- L12 Cu3Al [Pm-3m], dilute Ru solute: r2SCAN (remark: it replaces Cu) enthalpy of solution at saturation 1.21 eV, solute relaxation volume 2.5 Å³ per solute atom
- Sr3AlP3 [Cmce], Al vacancy defect: r²SCAN+rVV10 with HSE06 band edges (remark: further charges may be stable) unpaired electron count at charge +3 0.00, unpaired electron count at charge +1 0.00, unpaired electron count at charge -2 1, unpaired electron count at charge -3 0.00
- Hf3SiO8 [P-43m], (100) surface, ending in 2 O over HfSi, from the bulk band edges: r2SCAN electron affinity χ 3.22 eV
- Sr3CaIr2O9(100) [P21/c], terminated by a half-occupied layer of Ca, with O and Sr beneath: r2SCAN outward relaxation of surface Ca atoms relative to the slab center -0.17 angstrom
- perovskite strontium hafnium sulfide [Pnma], self-trapped electron: r2SCAN (remark: no self-trapped carrier was found) stabilisation energy of the self-trapped state 0.00 eV
- T2-phase Ta5GeB2(110), terminated by a half-occupied layer of Ta, with Ta2Ge2 beneath and, on the other side, terminated by a half-occupied layer of Ta, with B beneath: r2SCAN γ_avg 3.14 J/m2, azimuthally averaged mean surface stress (tensile > 0) 3.5 N/m
- SrZnPF [P4/nmm], substitutional O on the F site: r²SCAN with HSE06 band edges trap level E_t − E_v (0/−) 0.05 eV, trap depth E_c − E_t (0/−) 1.66 eV
- Y3Ir2 [I4/mcm]: r2SCAN d_NN(Y–Ir) 2.71 angstrom